Simulation summary

DFT-r2SCAN run on Cu6Si (10-10) surface [R-3m, #166] finished: E_surf = 1.56 J/m^2
r2SCAN+rVV10 run on Pt2BP7F24 (11-23) surface [R3m, #160] finished: E_surf = 0.11 J/m^2
DFT-r2SCAN run on Zr5Mg2O12 (02-1) surface [P-1, #2] finished: E_surf = 1.05 J/m^2
DFT-r2SCAN run on CaSr2Li2Na2Si2N6 (001) surface [P1, #1] finished: E_surf = 0.80 J/m^2